Relaxed structures from a DFT study of the aqueous cleavage of the Sn-N bond of Sn(OH)3-NHSn(OH)3 (a cluster model of the oxidised surface of a nitride of Sn) by H2O2 (keeping its O-O bond); 3 further explicit waters

They can include metastable forms and fragments. Learned potentials proposed many of the starting structures.

An intermediate (15 H, 1 N, 11 O and 2 Sn atoms, singlet), relaxed in B3LYP-D4 in a continuum of water:
29
pbc="F F F"
O 3.685 -0.889 0.694
Sn 1.972 -0.25 -0.169
O 1.952 1.73 0.37
O 1.081 -0.509 1.89
N 0.085 0.214 -1.148
Sn -1.876 0.007 -0.207
O -2.646 -0.41 -2.039
O -2.193 2.232 -0.655
O -3.702 -0.034 0.68
O -0.505 2.24 1.345
O -1.032 0.905 1.559
O 1.17 -2.336 -0.254
O 2.816 -0.315 -2.009
O -1.265 -1.878 0.38
H 3.592 -0.932 1.659
H 2.648 1.939 1.013
H 0.21 0.013 1.926
H 0.179 1.176 -1.49
H -3.614 -0.469 -2.001
H -1.555 2.652 -0.023
H -3.632 0.215 1.615
H 0.049 -0.368 -1.992
H 0.871 -1.421 2.151
H 0.164 -2.296 -0.038
H 1.26 -2.755 -1.127
H -1.935 2.518 -1.548
H 3.759 -0.534 -1.947
H -1.976 -2.535 0.34
H 0.439 2.091 1.024

An intermediate (15 H, 1 N, 11 O and 2 Sn atoms, singlet), relaxed in B3LYP-D4 in a continuum of water:
29
pbc="F F F"
O 3.898 -0.449 -0.273
Sn 2.007 0.19 -0.171
O 1.399 2.025 0.427
O 1.796 -0.378 1.839
N 0.379 -1.147 -0.522
Sn -1.6 -0.973 0.428
O -2.397 -1.803 -1.234
O -3.358 -0.527 1.327
O -1.05 -2.572 1.553
O -0.636 1.653 2.07
O -0.593 0.213 2.121
O -0.482 1.426 -2.726
O 2.047 0.85 -2.11
O -1.757 1.001 -0.525
H 4.155 -0.882 0.558
H 1.246 2.619 -0.326
H 0.444 -0.043 2.152
H 0.213 -1.166 -1.534
H -3.364 -1.843 -1.169
H -3.243 -0.44 2.286
H -1.717 -2.763 2.23
H 0.699 -2.092 -0.275
H 2.413 0.078 2.432
H 0.48 1.187 -2.59
H -1.233 1.168 -1.387
H -0.807 0.82 -3.41
H 2.5 0.227 -2.701
H -1.561 1.731 0.089
H 0.122 1.89 1.445

An intermediate (15 H, 1 N, 11 O and 2 Sn atoms, singlet), relaxed in B3LYP-D4 in a continuum of water:
29
pbc="F F F"
O 2.728 -2.047 0.028
Sn 1.851 -0.219 0.13
O 3.624 0.681 0.546
O 1.105 -0.304 2.067
N -0.005 -1.21 -0.48
Sn -2.025 -0.57 -0.036
O -2.722 -1.555 -1.662
O -2.15 -2 1.401
O -3.735 0.462 0.285
O -0.915 2.058 1.602
O -1.171 0.65 1.747
O 0.912 1.6 -0.291
O 2.356 -0.085 -2.128
O -1.377 1.136 -1.335
H 3.672 -1.983 0.242
H 1.703 0.392 -2.667
H 1.667 0.17 2.7
H 0.035 -1.315 -1.5
H -3.683 -1.451 -1.745
H -2.928 -1.855 1.962
H -3.685 0.97 1.11
H 0.069 -2.165 -0.114
H -0.232 0.245 2.02
H -1.969 1.904 -1.275
H 3.505 1.632 0.692
H 1.52 2.289 -0.6
H 2.484 -0.947 -2.561
H -0.451 1.449 -1.055
H -0.184 2.068 0.918

The products' complex (15 H, 1 N, 11 O and 2 Sn atoms, singlet), relaxed in B3LYP-D4 in a continuum of water:
29
pbc="F F F"
O 0.033 -1.218 3.314
Sn -0.897 -0.619 1.618
O -1.773 0.56 -0.016
O 0.305 -1.662 0.361
N -2.068 0.746 2.904
Sn 1.201 0.53 -2.413
O 1.122 1.647 -4.085
O -0.044 -1.063 -2.342
O 2.889 -0.411 -3.051
O 2.66 -0.518 -0.098
O 2.028 0.725 -0.492
O 0.473 1.124 1.502
O -2.546 -1.795 1.569
O -0.204 1.79 -1.579
H 0.743 -1.849 3.115
H -2.373 0.029 -0.566
H 0.035 -1.551 -0.582
H -2.525 0.229 3.663
H 1.807 1.367 -4.713
H 0.327 -1.807 -2.844
H 3.286 -0.861 -2.286
H -2.802 1.224 2.372
H -0.686 2.29 -2.256
H 1.043 1.188 2.288
H -1.141 1.07 -0.665
H 1.099 1.043 0.696
H -2.368 -2.612 1.079
H -1.481 1.467 3.334
H 1.858 -1.061 0.174
